Calculated properties

## O-site vacancy in an amorphous InGaZnO4 model cooled at 3 K/ps
HISS results
remark: a learned potential made the glass; leaves out levels buried in the valence band; some of its traps are shallow in r2SCAN, and may ionise in a larger cell
standard deviation over sites of the filled Kohn-Sham defect level (charge 0): 0.47 eV